Cd3Cs4Pt8Zn in P2/m
functional: GGA-PBE
net magnetic moment: 0.00 μB/atom

Ir4ZnB3 in Pmmm
functional: r²SCAN
net magnetic moment: 0.00 μB/atom

NaInP2O7 in P21/c
functional: r²SCAN
formation energy: -2.36 eV/atom

AcB4O6N in Pmn21, (010) surface
functional: r²SCAN
ionization energy: 5.86 eV

HfN electrode on a bilayer dielectric of 2.1-nm-thick HfO2 and 0.5-nm-thick SiO2 with 2 carbon and 1 nitrogen atoms in the oxygen plane
functional: drift-diffusion with the PBEsol/HSE06 barrier
threshold voltage: 0.181 V
channel charge: 9.12 10¹²/cm²

CsRh2As2 in I4/mmm
functional: GGA-PBE
density: 6.62 g/cm³
cohesive energy: 4.24 eV/atom
states at Fermi level: 0.32 per eV per atom

2H-lead iodide in P-3m1, (01-13) surface plane
functional: r²SCAN+rVV10
surface energy: 0.18 J/m2

HfLa2Se5 in Pnma
functional: DD-RSH-CAM with spin-orbit coupling
theoretical band gap: 1.34 eV

WSe2–40% MoSe2 solid solution with 10^20.6 cm⁻³ Nb doping, grown at 1100 °C (anion share 0.65)
functional: HSE06 defect energies with mass action
remark: an upper limit
log10 of the compensating charge per cm³: 12

Me2BSMe at 450 °C
functional: B3LYP-D3(BJ)
reaction energy on oxide: -0.55 eV

germanium monoxide in Pnma, (100) surface plane, against: water
functional: r²SCAN+rVV10
semilocal ionisation energy: 5.00 eV
semilocal electron affinity: 3.48 eV

delafossite copper scandium oxide in R-3m, (01-12) surface plane
functional: DD-RSH-CAM, with the vacuum from r²SCAN
ionisation energy by DD-RSH-CAM: 6.00 eV
electron affinity by DD-RSH-CAM: 1.35 eV